crystal & symmetry & system & functional & remark & result \\
\hline
NaAg$_{2}$Bi$_{3}$ZrS$_{8}$ & C2/m & - & HSE06 & - & density 5.649 g/cm³; mean distance to the nearest neighbour 2.701 Å; lattice constant a 13.88 Å; lattice constant b 7.923 Å; lattice constant c 7.947 Å; β of the conventional cell 125.3 ° \\
SrAu$_{2}$Sn$_{2}$ & P2$_{1}$/m & - & HSE06 & doubtful & density of states within about 0.2 eV of the Fermi level 0.387 states/eV per atom \\
ScHfN$_{2}$ & P4/mmm & Zr dopant on a Hf site, 1 out of 8 & r²SCAN & - & lattice constant a 3.193 Å; lattice constant c 4.495 Å; mean distance from the doped site to its 6 nearest neighbours 2.284 Å; change in volume per atom 0.324 % \\
Sr$_{4}$IrO$_{6}$ & R$\bar{3}$c & H dopant on an O site, 1 out of 24 & r²SCAN & - & lattice constant a 9.756 Å; lattice constant c 11.87 Å; mean distance from the doped site to its nearest neighbour 1.656 Å; change in volume per atom -0.012 % \\